{"compound": "amorphous InGaZnO4 quenched at 270 K/ps", "system": "Zn atom (bonded to 3 O; to 4 O without the defect; 3.05 Å from the defect) at an O vacancy holding one H (charge +1; as H on metal; the missing O was bonded to 2 In and 2 Zn; nearest metals In at 1.9 Å, In at 2.4 Å, Zn at 2.8 Å, Zn at 2.8 Å and Zn at 3.0 Å)", "method": "r²SCAN", "remark": "not checked against measurements; a learned potential made the glass; without the cell's charged background, about 0.2 eV higher per unit of positive charge; with the core hole its sign may differ", "Zn 1s XPS binding energy shift (initial-state approximation) referenced to the mean of all Zn sites in the defect-free film [eV]": 0.98, "initial-state Zn 1s core-level binding energy shift relative to the same atom in the defect-free structure [eV]": 0.69}